Calculations on K₂PtAg₃ (P6₃/mmc, #194) with r2SCAN+rVV10 yield a ρ of 7.50 g cm⁻³, an energy above the lowest-energy combination of other phases of 55 meV/atom, a cohesive energy of the solid of 2.93 eV per atom and a D(E_F) of 0.19 per eV per atom. With r2SCAN, we obtain for Hf₂₇CuC₂₆ (Fm-3m, #225) (NSP calculation) a ρ of 12.61 g cm⁻³, a cohesive energy of the solid of 7.94 eV per atom and a D(E_F) of 0.147 per eV per atom. Calculations on Cs₂InBTe₅ (Pc, #7) with r2SCAN+rVV10 yield a ρ of 4.70 g cm⁻³, an energy above the lowest-energy combination of other phases of 88 meV/atom and a cohesive energy of the solid of 3.15 eV per atom. Calculations on SrCeGd₁₁Cu₃O₂₄ (P1, #1) with r2SCAN yield a ρ of 7.58 g cm⁻³, an energy above the lowest-energy combination of other phases of 51 meV/atom and a cohesive energy of the solid of 6.34 eV per atom. With r2SCAN, we obtain for Na4V2O7 (P212121) a ρ of 2.70 g cm⁻³, an energy above the lowest-energy combination of other phases of 7 meV/atom and a cohesive energy of the solid of 4.99 eV per atom. Calculations on VSiO₃ (R-3, #148) with r2SCAN+U yield a ρ of 4.61 g cm⁻³ and an energy above the lowest-energy combination of other phases of 110 meV/atom. Calculations on Ta2Si3As (Pmma) with r2SCAN yield a ρ of 9.19 g cm⁻³, an energy above the lowest-energy combination of other phases of 43 meV/atom, a cohesive energy of the solid of 5.92 eV per atom and a D(E_F) of 0.21 per eV per atom. Calculations on CsGaS3 (P21/c) with r2SCAN yield a ρ of 3.32 g cm⁻³, an energy above the lowest-energy combination of other phases of 7 meV/atom and a cohesive energy of the solid of 3.46 eV per atom. Calculations on (AsH₃)(H₂S)₃(As₄S₄)₄ (P1, #1) with r2SCAN+rVV10 yield a ρ of 3.14 g cm⁻³, an energy above the lowest-energy combination of other phases of 22 meV/atom and a cohesive energy of the solid of 3.06 eV per atom. With PBEsol, we obtain for CsRbSiTe₃ (P-1, #2) a ρ of 4.18 g cm⁻³ and an energy above the lowest-energy combination of other phases of 13 meV/atom. Calculations on orthorhombic BiSbSe₃ (Pnma, #62) with r2SCAN+D4 yield a ρ of 6.66 g cm⁻³ and an energy above the lowest-energy combination of other phases of 6 meV/atom. With r2SCAN+rVV10, we obtain for Rb₂SnTe₃ (C2/m, #12) a ρ of 4.28 g cm⁻³, an energy above the lowest-energy combination of other phases of 33 meV/atom and a cohesive energy of the solid of 2.92 eV per atom. Calculations on Cs3VO3(O2) (Cm) with r2SCAN yield a ρ of 4.41 g cm⁻³, an energy above the lowest-energy combination of other phases of 109 meV/atom and a cohesive energy of the solid of 4.32 eV per atom. Calculations on NaLi₂Tl₃Cu₂In₂S₁₀ (C2, #5) with r2SCAN yield a ρ of 4.70 g cm⁻³, an energy above the lowest-energy combination of other phases of 27 meV/atom and a cohesive energy of the solid of 3.32 eV per atom. Calculations on Ti₄N₅ (I4/m, #87) with PBEsol yield a ρ of 4.84 g cm⁻³, an energy above the lowest-energy combination of other phases of 70 meV/atom and a D(E_F) of 0.21 per eV per atom. Calculations on Ba7Ca8ZnO16 (Pmn21) with r2SCAN0 yield a ρ of 4.80 g cm⁻³. Calculations on In₃OTe (Pm-3m, #221) with r2SCAN+rVV10 yield a ρ of 6.85 g cm⁻³, an energy above the lowest-energy combination of other phases of 457 meV/atom, a cohesive energy of the solid of 3.01 eV per atom and a D(E_F) of 0.58 per eV per atom. Calculations on Lu6Y6Ni2CuGa3Ge6 (P21/m) with PBEsol yield a ρ of 7.86 g cm⁻³, an energy above the lowest-energy combination of other phases of 70 meV/atom and a D(E_F) of 0.82 per eV per atom. With r2SCAN, we obtain for Hf₃Zr₆N (Cmc2₁, #36) a ρ of 8.60 g cm⁻³, an energy above the lowest-energy combination of other phases of 24 meV/atom, a cohesive energy of the solid of 6.21 eV per atom and a D(E_F) of 0.67 per eV per atom. As measured, PbTiO3 (P4mm) has a density of 7.9 g/cm³ (single crystal). Calculations on PbTiO₃ (Fd-3m, #227) with r2SCAN+U yield a ρ of 7.46 g cm⁻³, an energy above the lowest-energy combination of other phases of 200 meV/atom and a D(E_F) of 0.41 per eV per atom. With r2SCAN, we obtain for Al₂O₂(TeO₃) (P-1, #2) a ρ of 4.65 g cm⁻³, an energy above the lowest-energy combination of other phases of 81 meV/atom and a cohesive energy of the solid of 5.35 eV per atom. Calculations on Bi₂Sc₃Hf₄N₆ (P-3m1, #164) with r2SCAN yield a ρ of 10.10 g cm⁻³, an energy above the lowest-energy combination of other phases of 72 meV/atom, a cohesive energy of the solid of 6.40 eV per atom and a D(E_F) of 0.27 per eV per atom. With r2SCAN+rVV10, we obtain for DyScS₃ (Pnma, #62) a ρ of 4.82 g cm⁻³ and an energy above the lowest-energy combination of other phases of 3 meV/atom. Calculations on La2ZnGeO2 (P63/mmc) with r2SCAN yield a ρ of 6.39 g cm⁻³, an energy above the lowest-energy combination of other phases of -22 meV/atom and a cohesive energy of the solid of 5.51 eV per atom.